First-principles data

MACE-MPA-0 (machine-learned potential) run on tetragonal Nb4TiC4 (001) (space group I4/m, #87), 4.4 Å film finished: surface energy = 2.1 J/m2
DFT-PBEsol run on monoclinic Al10Ir3NiCo4Pt2 (space group Cm, #8) finished: density = 10.05 g/cm³, mean distance to the nearest neighbour = 2.487 Å, lattice constant a = 17.11 Å, lattice constant b = 4.169 Å, lattice constant c = 7.145 Å, β of the conventional cell = 97.05 °
MS-PBEl run on tetragonal In6Ir4Ba (space group I-42m, #121) (remark: doubtful: it includes the strain energy of another functional's geometry) finished: formation energy = -0.2 eV/atom
HISS run on ScHf4Zn5 (space group P4/mmm), (101) surface, 9.6 Å film finished: calculated band gap = 0.0 eV